Simulation summary

r²SCAN+SOC predicts that VPtGe (P2₁/m) (remark: doubtful: it includes the strain energy of another functional's geometry) has an energy of formation of -0.4 eV/atom.
vdW-DF-C09 predicts that Nb₃CN₂ (I4/mmm) (remark: doubtful: it includes the strain energy of another functional's geometry) has an energy of formation of -1.2 eV/atom.
rigid-ion Morse (force field) predicts that barium orthogermanate (Ama2) has a bulk modulus of 52 GPa.
r²SCAN gives ordered K₀.₅Na₀.₅O₃At (R3) an energy of formation of -1.0 eV/atom.
r²SCAN+SOC predicts that ordered La₃As₁.₅P₀.₅ (Cm) has a density of states within about 0.2 eV of the Fermi level of 0.734 states/eV per atom.
GGA-PBEsol predicts that BaPt₂Ga₂ (I4/mmm) (on the lattice of BaAu2Ga2) has a resistivity from phonons at 300 K (in the basal plane) of 24.73 μΩ cm, a resistivity from phonons at 300 K (along c) of 72.70 μΩ cm, an electron-phonon coupling constant λ of 0.699 and an electrons' mean free path at 300 K of 4.129 nm.
GGA-PBEsol gives ordered AlP₀.₂As₀.₈ (Imm2) a longitudinal speed of sound in a polycrystal of 6.112 km/s, a transverse speed of sound in a polycrystal of 3.431 km/s and an elastic Debye temperature of 403.6 K.
r²SCAN gives Sc2InYN4 (C2/m) a lowest optical phonon at the zone centre (negative if imaginary) of 121.8 cm⁻¹, a mean lattice thermal conductivity at 300 K of 9.745 W/(m K) and a mean lattice thermal conductivity at 300 K with a single isotope of each element of 9.750 W/(m K).
SCAN predicts that SrCuCl₄ (I4/mcm) (remark: not the ground state) has a largest spin moment on one atom of 0.582 μB.
HSE gives Sc₂InN (P6₃/mmc) (on the lattice of Y2InN) a calculated band gap of 0.0 eV.
LDA gives In₂Ga₅P₃As₄ (R3m) (remark: doubtful: the gap is so narrow that the bands may be inverted) a mean electron mass of 0.02 m_e.
rSCAN gives Ga₃B₂P₃Sb₂ (R3m) a density of states within about 0.2 eV of the Fermi level of 0.105 states/eV per atom.
PET-OMat-S (machine-learned potential) predicts that TaNbN2 (Pmma) has an energy of formation of -1.1 eV/atom.
DD-r²SCANH predicts that YHOSe (P2₁/m) (-3% biaxial strain in the (001) plane) has a calculated smallest direct gap of 4.238 eV.
PET-OMat-S (machine-learned potential) gives Mg₂Hg₅Te₇ (R3m) an energy of formation of -0.4 eV/atom.
HSE06+D3 gives antimony selenobromide (P3m1) a lattice constant a of 4.016 Å, a lattice constant c of 6.500 Å, a density of 5.133 g/cm³, a mean distance to the nearest neighbour of 2.839 Å and a mean distance from Br to its 3 nearest neighbours of 2.988 Å. Experimentally, SbSeBr (Pnma) has a density of 5.57 g/cm³ (298 K, X-ray).